Computed values

With r2SCAN ΔSCF on r2SCAN+rVV10 geometries, we obtain for a surface Zr atom (bonded to 6 O, and to Cl of the adsorbate; 1.4 Å below the adsorbate-free surface's top heavy atom) beside intact adsorbed SiMe3Cl on clean monoclinic ZrO2(-111) surface (coverage 0.75 per nm²) (remark: its lab check passed, but had no case like this; its calibration, in a metal, may not carry over; at best metastable, as a reacted form is lower; less sure for a transition metal in a compound) a core-level Zr 3d5/2 binding energy (from the vacuum level of the adsorbate-free surface, calibrated to one measured line) of 186.84 eV.